DFT results

## ordered Mg0.5Zn0.375Hg0.125F (space group R-3m)
HSE results
remark: doubtful: it includes the strain energy of another functional's geometry
excess enthalpy over a mechanical mixture of R-3m MgHgF2 and R-3m MgZnF2: -3.362 meV/atom

## In2Ga2STe5 (space group Cm), neutral In vacancy (next to 1 S and 3 Te), 30-atom cell
GGA-PBEsol results
electronic density of states near the Fermi level (within about 0.4 eV): 0.212 states/eV per atom

## W3TaS7Se (space group Cm)
r²SCAN results
electronic density of states near the Fermi level (within about 0.4 eV): 0.248 states/eV per atom

## Pd2Mg(001) slab (space group Pnma), 16.2-Å-thick slab
r2SCAN+SOC results
specific surface energy: 1.51 J/m2

## ordered Ge1.5Si15.5Ga (space group Fmm2), distant dopant pair
TM results
remark: doubtful: it includes the strain energy of another functional's geometry
E_int of the pair (< 0 for attraction): 0.066 eV

## AlBaP2O8 (space group P-3m1), P-site Te, dopant: Te, 16.7%
AM05 results
electronic density of states near the Fermi level (within about 0.4 eV): 0.508 states/eV per atom

## MoTaTi2S8 (space group Imm2), neutral S vacancy (site 1 of 4), supercell size: 24 atoms, reference: pure elements
HSE06+D3(BJ) results
remark: doubtful: it includes the strain energy of another functional's geometry
defect formation energy: 3.73 eV

## Co8Ta3Ti (space group P-4m2), Ta-site Nb (next to 12 Co and 4 Ta), sublattice concentration 1/6
r²SCAN results
electronic density of states near the Fermi level (within about 0.4 eV): 1.066 states/eV per atom
spin polarization ratio near the Fermi energy: -0.18 %
net magnetic moment of the simulation cell (spin only): 22.77 Bohr magnetons
maximum local spin moment: 1.522 Bohr magnetons